DFT results

Compound & Case & Functional & Remark & Result \\
\hline
gaseous Co(SiCl3)(CO) & name: carbonyl(trichlorosilyl)cobalt & ωB97M-V//ωB97X-D3(BJ) & not checked against measurements; spin-contaminated & ionisation energy (vertical) 9.10 eV; electron affinity (vertical) 1.57 eV \\
Mg_Rh in RhAl(110) (Al/Rh-terminated, site depth 2.3 Å) & - & rev-vdW-DF2 & this method missed its lab check on pure metals & substitutional formation energy E_form (Mg supplied by solid magnesium, Rh removed to solid rhodium) 1.91 eV; energy of the impurity at this site relative to the same kind of site 4.3 Å deep (negative means more stable here) -0.79 eV \\
the gas-phase reaction TaF4(OEt) → TaF4(OH) + C2H4 & - & transition-state theory on CCSD(T)//PBE0-D3(BJ) & not checked against measurements & log10 of the high-pressure-limit unimolecular rate constant k∞ in s⁻¹ at 200 °C -11.2; log10 of the high-pressure-limit unimolecular rate constant k∞ in s⁻¹ at 300 °C -6.9; log10 of the high-pressure-limit unimolecular rate constant k∞ in s⁻¹ at 400 °C -3.8 \\
a-Si3N4 surface bearing 4.3 NH2 groups and 4.3 NH groups per nm² & (ethylcyclopentadienyl)(pyrrolyl)ruthenium adsorbed on a full inhibitor layer of acetic acid (bound by AcOH + NH2* → C2H3O2* + NH3; 4.3 per nm²), less one molecule per cell,, 1.16 nm² cell & r²SCAN+rVV10 & not checked against measurements; one patch of a glass that a learned potential made; the slab has a lower form & molecular adsorption energy (negative if bound) -1.05 eV \\
Cl⁻ + PdCl⁺ ion-pair channel of gas-phase PdCl2 under electron impact & - & r²SCAN-D4//ωB97X-D3(BJ) & not checked against measurements & thermochemical onset at 0 K 8.70 eV \\
Zr(NMe2)4 adsorbed on Ge(100)-(2×1), with one Cl on each dimer atom & coverage 0.78 per nm², reacted: ZrC8H24N4Cl (with Cl from the surface, on Ge) & HSE06-D3//r²SCAN+rVV10 & not checked against measurements; other products may be lower & energy of reactive adsorption from the gas phase, negative for exothermic adsorption -1.41 eV \\
free-standing (111) slab of polar orthorhombic (Pca21) HfO2 with 8 cation layers & polar axis c, with 4 H2O taken up on each face per 45 Å² cell & r²SCAN on r²SCAN+rVV10 geometries & the same calculation in r2SCAN+rVV10 missed its lab check; includes the effect of the field from its faces' net charge & reaction energy per H2O taken up by the bare film (negative if exothermic) -1.189 eV \\
gas-phase negative ion formation via e⁻ + SiO2 → SiO + O⁻ & - & ωB97M-V//ωB97X-D3(BJ) & not checked against measurements & thermochemical onset at 0 K 2.77 eV \\